## tetragonal yttrium disilicide, +3.6% (001) biaxial strain
r2SCAN meta-GGA results
(001) out-of-plane strain: -6.124 %

## HfMnCoPt (space group Pmmm)
DFT-LDA results
lowest zone-centre optic mode frequency (negative when imaginary): 116.0 cm^-1